DFT results

At the HISS level, ε-cobalt (space group P4_132) shows a magnetization M of 1.85 Bohr magnetons per atom. As measured, Co (close-packed) has a saturation moment per atom of 1.7 μB.